We ran r2SCAN + a Boltzmann size-effect model on Pt7Cu (Fm-3m) ((111) top surface, current in that plane and perpendicular to [10-1], single crystal with fully diffuse surfaces) (remark: not checked against measurements; its bulk resistivity comes from a calculation that missed its lab check) and found that its square-wire resistivity at 295 K (5 nm wide) is 20.7 μΩ cm, its square-wire resistivity at 295 K (10 nm wide) is 15.1 μΩ cm and its square-wire resistivity at 295 K (20 nm wide) is 12.3 μΩ cm. We ran r2SCAN + a Boltzmann size-effect model on ScGe (Cmcm) ((101) top surface, current along [10-1], single crystal with fully diffuse surfaces) (remark: not checked against measurements; its bulk resistivity comes from a calculation that missed its lab check) and found that its square-wire resistivity at 295 K (5 nm wide) is 97.4 μΩ cm, its square-wire resistivity at 295 K (10 nm wide) is 68.4 μΩ cm and its square-wire resistivity at 295 K (20 nm wide) is 53.3 μΩ cm. We ran PBEsol + a Boltzmann size-effect model on MgIn3 (Pm-3m) (averaged over orientations, single crystal with fully diffuse surfaces) (remark: not checked against measurements; its bulk resistivity comes from a calculation that missed its lab check) and found that its square-wire resistivity at 295 K (5 nm wide) is 25.7 μΩ cm, its square-wire resistivity at 295 K (10 nm wide) is 16.4 μΩ cm, its square-wire resistivity at 295 K (20 nm wide) is 11.7 μΩ cm and its square-wire resistivity at 295 K (50 nm wide) is 9.01 μΩ cm. We ran r2SCAN+SOC + a Boltzmann size-effect model on hexagonal PtPb (averaged over orientations, single crystal with fully diffuse surfaces) (remark: not checked against measurements; its bulk resistivity comes from a calculation that missed its lab check) and found that its square-wire resistivity at 295 K (5 nm wide) is 49.1 μΩ cm, its square-wire resistivity at 295 K (10 nm wide) is 35.8 μΩ cm, its square-wire resistivity at 295 K (20 nm wide) is 29.3 μΩ cm and its square-wire resistivity at 295 K (50 nm wide) is 25.7 μΩ cm. When C49-titanium disilicide ((101) top surface, current in that plane and perpendicular to [10-1], single crystal with fully diffuse surfaces) is calculated with r2SCAN + a Boltzmann size-effect model (remark: not checked against measurements; its bulk resistivity comes from a calculation that missed its lab check), the square-wire resistivity at 295 K (5 nm wide) is 136 μΩ cm, the square-wire resistivity at 295 K (10 nm wide) is 86.8 μΩ cm and the square-wire resistivity at 295 K (20 nm wide) is 61.4 μΩ cm. When CrB-type HfAl ((010) top surface, current in that plane and perpendicular to [100], single crystal with fully diffuse surfaces) is calculated with r2SCAN + a Boltzmann size-effect model (remark: not checked against measurements; its bulk resistivity comes from a calculation that missed its lab check), the square-wire resistivity at 295 K (5 nm wide) is 62.9 μΩ cm, the square-wire resistivity at 295 K (10 nm wide) is 50.3 μΩ cm and the square-wire resistivity at 295 K (20 nm wide) is 43.4 μΩ cm. When LiIrAl2 (Fm-3m) (averaged over orientations, single crystal with fully diffuse surfaces) is calculated with r2SCAN + a Boltzmann size-effect model (remark: not checked against measurements; its bulk resistivity comes from a calculation that missed its lab check), the square-wire resistivity at 295 K (5 nm wide) is 26.6 μΩ cm, the square-wire resistivity at 295 K (10 nm wide) is 18.1 μΩ cm, the square-wire resistivity at 295 K (20 nm wide) is 13.8 μΩ cm and the square-wire resistivity at 295 K (50 nm wide) is 11.3 μΩ cm. We ran PBEsol + a Boltzmann size-effect model on Rh (Fm-3m) (averaged over orientations, single crystal with fully diffuse surfaces) (remark: not checked against measurements) and found that its square-wire resistivity at 295 K (5 nm wide) is 10.4 μΩ cm, its square-wire resistivity at 295 K (10 nm wide) is 7.17 μΩ cm, its square-wire resistivity at 295 K (20 nm wide) is 5.56 μΩ cm and its square-wire resistivity at 295 K (50 nm wide) is 4.65 μΩ cm. We ran r2SCAN+SOC + a Boltzmann size-effect model on B2 PdCu (Pm-3m) (averaged over orientations, single crystal with fully diffuse surfaces) (remark: not checked against measurements; its bulk resistivity comes from a calculation that missed its lab check) and found that its square-wire resistivity at 295 K (5 nm wide) is 24.5 μΩ cm, its square-wire resistivity at 295 K (10 nm wide) is 14.4 μΩ cm, its square-wire resistivity at 295 K (20 nm wide) is 9.19 μΩ cm and its square-wire resistivity at 295 K (50 nm wide) is 5.94 μΩ cm. We ran r2SCAN + a Boltzmann size-effect model on ScPd (Pm-3m) ((110) top surface, current along [001], single crystal with fully diffuse surfaces) (remark: not checked against measurements; its bulk resistivity comes from a calculation that missed its lab check) and found that its square-wire resistivity at 295 K (5 nm wide) is 19.4 μΩ cm, its square-wire resistivity at 295 K (10 nm wide) is 15.1 μΩ cm and its square-wire resistivity at 295 K (20 nm wide) is 12.7 μΩ cm. We ran RPBE + a Boltzmann size-effect model on LuIr3B2 (P6/mmm) ((10-11) top surface, current in that plane and perpendicular to [-12-10], single crystal with fully diffuse surfaces) (remark: not checked against measurements; its bulk resistivity comes from a calculation that missed its lab check; the phonons aren't converged; the lattice has imaginary phonons at 295 K in one or more functionals) and found that its square-wire resistivity at 295 K (5 nm wide) is 147 μΩ cm, its square-wire resistivity at 295 K (10 nm wide) is 117 μΩ cm and its square-wire resistivity at 295 K (20 nm wide) is 102 μΩ cm. When Li2AuIn (F-43m) ((110) top surface, current in that plane and perpendicular to [1-10], single crystal with fully diffuse surfaces) is calculated with r2SCAN + a Boltzmann size-effect model (remark: not checked against measurements; its bulk resistivity comes from a calculation that missed its lab check), the square-wire resistivity at 295 K (5 nm wide) is 28.9 μΩ cm, the square-wire resistivity at 295 K (10 nm wide) is 18.8 μΩ cm and the square-wire resistivity at 295 K (20 nm wide) is 13.7 μΩ cm. When L12-ordered CuAu3 ((001) top surface, current along [100], single crystal with fully diffuse surfaces) is calculated with r2SCAN + a Boltzmann size-effect model (remark: not checked against measurements; its bulk resistivity comes from a calculation that missed its lab check), the square-wire resistivity at 295 K (5 nm wide) is 26.0 μΩ cm, the square-wire resistivity at 295 K (10 nm wide) is 15.4 μΩ cm and the square-wire resistivity at 295 K (20 nm wide) is 10.0 μΩ cm. When Al2NiSc (Cmcm) ((100) top surface, current in that plane and perpendicular to [001], single crystal with fully diffuse surfaces) is calculated with r2SCAN + a Boltzmann size-effect model (remark: not checked against measurements; its bulk resistivity comes from a calculation that missed its lab check), the square-wire resistivity at 295 K (5 nm wide) is 39.2 μΩ cm, the square-wire resistivity at 295 K (10 nm wide) is 30.8 μΩ cm and the square-wire resistivity at 295 K (20 nm wide) is 26.1 μΩ cm. When AlB2 (P6/mmm) (averaged over orientations, single crystal with fully diffuse surfaces) is calculated with PBEsol + a Boltzmann size-effect model (remark: not checked against measurements; its bulk resistivity comes from a calculation that missed its lab check), the square-wire resistivity at 295 K (5 nm wide) is 22.4 μΩ cm, the square-wire resistivity at 295 K (10 nm wide) is 13.0 μΩ cm, the square-wire resistivity at 295 K (20 nm wide) is 8.26 μΩ cm and the square-wire resistivity at 295 K (50 nm wide) is 5.34 μΩ cm. When Al5W (P6322) ((11-20) top surface, current in that plane and perpendicular to [1-100], single crystal with fully diffuse surfaces) is calculated with r2SCAN + a Boltzmann size-effect model (remark: not checked against measurements; its bulk resistivity comes from a calculation that missed its lab check), the square-wire resistivity at 295 K (5 nm wide) is 92.5 μΩ cm, the square-wire resistivity at 295 K (10 nm wide) is 52.0 μΩ cm and the square-wire resistivity at 295 K (20 nm wide) is 31.8 μΩ cm. When TiPt8 (I4/mmm) ((001) top surface, current in that plane and perpendicular to [100], single crystal with fully diffuse surfaces) is calculated with r2SCAN + a Boltzmann size-effect model (remark: not checked against measurements; its bulk resistivity comes from a calculation that missed its lab check), the square-wire resistivity at 295 K (5 nm wide) is 27.7 μΩ cm, the square-wire resistivity at 295 K (10 nm wide) is 20.4 μΩ cm and the square-wire resistivity at 295 K (20 nm wide) is 16.6 μΩ cm. We ran r2SCAN + a Boltzmann size-effect model on lithium-intercalated graphite (LiC6) ((11-20) top surface, current in that plane and perpendicular to [0001], single crystal with fully diffuse surfaces) (remark: not checked against measurements; its bulk resistivity comes from a calculation that missed its lab check) and found that its square-wire resistivity at 295 K (5 nm wide) is 15.6 μΩ cm, its square-wire resistivity at 295 K (10 nm wide) is 9.09 μΩ cm and its square-wire resistivity at 295 K (20 nm wide) is 5.74 μΩ cm. When C14 Laves phase LuOs2 ((11-20) top surface, current along [0001], single crystal with fully diffuse surfaces) is calculated with r2SCAN + a Boltzmann size-effect model (remark: not checked against measurements; its bulk resistivity comes from a calculation that missed its lab check; the mean free path is too short for Boltzmann transport to be reliable), the square-wire resistivity at 295 K (5 nm wide) is 54.7 μΩ cm, the square-wire resistivity at 295 K (10 nm wide) is 51.3 μΩ cm and the square-wire resistivity at 295 K (20 nm wide) is 49.6 μΩ cm. We ran r2SCAN + a Boltzmann size-effect model on dinickel boride (I4/mcm) (averaged over orientations, single crystal with fully diffuse surfaces) (remark: not checked against measurements; its bulk resistivity comes from a calculation that missed its lab check) and found that its square-wire resistivity at 295 K (5 nm wide) is 25.5 μΩ cm, its square-wire resistivity at 295 K (10 nm wide) is 16.8 μΩ cm, its square-wire resistivity at 295 K (20 nm wide) is 12.4 μΩ cm and its square-wire resistivity at 295 K (50 nm wide) is 9.86 μΩ cm. We ran r2SCAN + a Boltzmann size-effect model on Li2RhAl (F-43m) ((110) top surface, current along [1-10], single crystal with fully diffuse surfaces) (remark: not checked against measurements; its bulk resistivity comes from a calculation that missed its lab check) and found that its square-wire resistivity at 295 K (5 nm wide) is 25.0 μΩ cm, its square-wire resistivity at 295 K (10 nm wide) is 16.2 μΩ cm and its square-wire resistivity at 295 K (20 nm wide) is 11.6 μΩ cm. When Al6Re (Cmcm) ((110) top surface, current along [1-10], single crystal with fully diffuse surfaces) is calculated with r2SCAN + a Boltzmann size-effect model (remark: not checked against measurements; its bulk resistivity comes from a calculation that missed its lab check), the square-wire resistivity at 295 K (5 nm wide) is 158 μΩ cm, the square-wire resistivity at 295 K (10 nm wide) is 110 μΩ cm and the square-wire resistivity at 295 K (20 nm wide) is 86.4 μΩ cm. When η2-CuAl ((101) top surface, current along [010], single crystal with fully diffuse surfaces) is calculated with r2SCAN + a Boltzmann size-effect model (remark: not checked against measurements; its bulk resistivity comes from a calculation that missed its lab check), the square-wire resistivity at 295 K (5 nm wide) is 25.5 μΩ cm, the square-wire resistivity at 295 K (10 nm wide) is 14.7 μΩ cm and the square-wire resistivity at 295 K (20 nm wide) is 9.21 μΩ cm. When RhZn (Pm-3m) ((111) top surface, current in that plane and perpendicular to [10-1], single crystal with fully diffuse surfaces) is calculated with r2SCAN + a Boltzmann size-effect model (remark: not checked against measurements; its bulk resistivity comes from a calculation that missed its lab check), the square-wire resistivity at 295 K (5 nm wide) is 17.6 μΩ cm, the square-wire resistivity at 295 K (10 nm wide) is 11.2 μΩ cm and the square-wire resistivity at 295 K (20 nm wide) is 7.78 μΩ cm. We ran r2SCAN + a Boltzmann size-effect model on NiCuSb2 (P-3m1) ((11-20) top surface, current in that plane and perpendicular to [0001], single crystal with fully diffuse surfaces) (remark: not checked against measurements; its bulk resistivity comes from a calculation that missed its lab check) and found that its square-wire resistivity at 295 K (5 nm wide) is 29.1 μΩ cm, its square-wire resistivity at 295 K (10 nm wide) is 18.5 μΩ cm and its square-wire resistivity at 295 K (20 nm wide) is 13.1 μΩ cm. We ran RPBE + a Boltzmann size-effect model on CrB-type ZrAl (Cmcm) (averaged over orientations, single crystal with fully diffuse surfaces) (remark: not checked against measurements; its bulk resistivity comes from a calculation that missed its lab check) and found that its square-wire resistivity at 295 K (5 nm wide) is 79.3 μΩ cm, its square-wire resistivity at 295 K (10 nm wide) is 60.5 μΩ cm, its square-wire resistivity at 295 K (20 nm wide) is 51.4 μΩ cm and its square-wire resistivity at 295 K (50 nm wide) is 46.4 μΩ cm. When hexagonal rhodium monoboride ((10-11) top surface, current along [-12-10], single crystal with fully diffuse surfaces) is calculated with r2SCAN + a Boltzmann size-effect model (remark: not checked against measurements; its bulk resistivity comes from a calculation that missed its lab check), the square-wire resistivity at 295 K (5 nm wide) is 49.2 μΩ cm, the square-wire resistivity at 295 K (10 nm wide) is 29.5 μΩ cm and the square-wire resistivity at 295 K (20 nm wide) is 19.2 μΩ cm. When AuCd-type MoIr ((100) top surface, current along [010], single crystal with fully diffuse surfaces) is calculated with r2SCAN + a Boltzmann size-effect model (remark: not checked against measurements; its bulk resistivity comes from a calculation that missed its lab check; the phonons aren't converged), the square-wire resistivity at 295 K (5 nm wide) is 21.2 μΩ cm, the square-wire resistivity at 295 K (10 nm wide) is 16.7 μΩ cm and the square-wire resistivity at 295 K (20 nm wide) is 14.1 μΩ cm. We ran r2SCAN + a Boltzmann size-effect model on hcp Mg (P63/mmc) ((0001) top surface, current along [11-20], single crystal with fully diffuse surfaces) (remark: not checked against measurements) and found that its square-wire resistivity at 295 K (5 nm wide) is 20.5 μΩ cm, its square-wire resistivity at 295 K (10 nm wide) is 12.7 μΩ cm and its square-wire resistivity at 295 K (20 nm wide) is 8.64 μΩ cm. We ran r2SCAN + a Boltzmann size-effect model on Pd2In3 (P-3m1) ((10-11) top surface, current along [-12-10], single crystal with fully diffuse surfaces) (remark: not checked against measurements; its bulk resistivity comes from a calculation that missed its lab check) and found that its square-wire resistivity at 295 K (5 nm wide) is 32.6 μΩ cm, its square-wire resistivity at 295 K (10 nm wide) is 20.0 μΩ cm and its square-wire resistivity at 295 K (20 nm wide) is 13.6 μΩ cm. We ran r2SCAN + a Boltzmann size-effect model on ScCu2 (I4/mmm) ((110) top surface, current in that plane and perpendicular to [1-10], single crystal with fully diffuse surfaces) (remark: not checked against measurements; its bulk resistivity comes from a calculation that missed its lab check) and found that its square-wire resistivity at 295 K (5 nm wide) is 46.2 μΩ cm, its square-wire resistivity at 295 K (10 nm wide) is 30.8 μΩ cm and its square-wire resistivity at 295 K (20 nm wide) is 22.6 μΩ cm. When delta-Ni5Ga3 ((010) top surface, current in that plane and perpendicular to [001], single crystal with fully diffuse surfaces, with the a axis shorter than b) is calculated with r2SCAN + a Boltzmann size-effect model (remark: not checked against measurements; its bulk resistivity comes from a calculation that missed its lab check), the square-wire resistivity at 295 K (5 nm wide) is 36.1 μΩ cm, the square-wire resistivity at 295 K (10 nm wide) is 23.7 μΩ cm and the square-wire resistivity at 295 K (20 nm wide) is 17.3 μΩ cm.